[DFT-HSE06] Fe2O9Sr3Ti in P-3m1, #164: largest sphere-integrated Fe moment magnitude = 3.52 μB